Simulation summary

At the DFT-r2SCAN level, Si at infinite dilution in Hf3AlN (Cmcm) (remark: it replaces Al; with a chemical potential of -1.05 eV for the replaced atom) shows a solution energy relative to the elemental solute of -1.85 eV.
According to DFT-r2SCAN, the (11-21) surface of SmZnTl (P63/mmc) (ending in half a plane of Sm over ZnTl) has a mean in-plane tensile surface stress of 1.3 N/m.
According to DFT-r2SCAN, the (110) face of SmBS3 (Pna21) (B termination above 2 S) (remark: 4f levels left out) has an energy of occupied surface states above the valence band maximum of 0.17 eV, an energy of the lowest unoccupied surface state below the CBM of 0.20 eV and a mean in-plane tensile surface stress of 0.4 N/m.
According to DFT-HSE06, the complex formed by Se on the As site and Be on the Ga site (Se_{As}–Be_{Ga}) in cubic GaAs (remark: shallow levels aren't counted) has an only thermodynamically stable charge state of 0 e.
At the r2SCAN+rVV10 level, a random alloy of Zr0.619W0.381S2 (P-3m1) shows a mean Zr–S NN distance of 2.56 Å and a mean W–S NN distance of 2.46 Å.
At the r2SCAN+rVV10 level, the (010) face of Ba5In4Te4S7 (Imm2) (Te termination above In) shows a displacement of surface tellurium atoms away from the middle of the slab of 0.03 Å.
At the r2SCAN+rVV10 level, MgSbS2Br (C2/m) shows a formation energy of -1.0 eV per atom.
At the DFT-r2SCAN level, V at infinite dilution in Cu2Sb-type MnAlGe (remark: it replaces Mn; with a chemical potential of -0.49 eV for the replaced atom) shows a solution energy relative to the elemental solute of -0.68 eV.
At the DFT-r2SCAN level, a self-trapped hole (STH) in α-LiAlSi2O6 shows an energy gain of the trapped state over the delocalized state of 1.02 eV, a trap level above the valence band edge of 2.66 eV, a strain energy of the distorted lattice of 1.64 eV and a hopping activation energy Ea of 0.05 eV.
According to r2SCAN+rVV10, AcMgGeBr (R-3m) has an energy per unit area required to peel a layer from the bulk of 12.5 meV/Å^2, an exfoliation energy of 28 meV per atom and a depth of the monolayer valence band maximum below the vacuum level of 4.70 eV.
At the DFT-HSE06 level, Mg on the Sb site (Mg_{Sb}) in Sb2S3 (C2/m) (Wyck. 4i, x/a = 0.25, y/b = 0, z/c = 0.68) (remark: further charges may be stable) shows a transition level ε(1-/1+) measured from the VBM of 0.12 eV and a transition level ε(1-/1+) measured down from the CBM of 1.64 eV.
According to DFT-r2SCAN, the (103) face of tetragonal BaNi2As2 (Ni termination above As) has a surface energy γ of 0.6 J m-2.